Task: estimate the revPBE result for Sn3Si5Ge8 [Cm] (Cm ordering, 29% unlike pairs) (remark: doubtful: it includes the strain energy of another functional's geometry).
Answer: formation energy per atom 0.08 eV per atom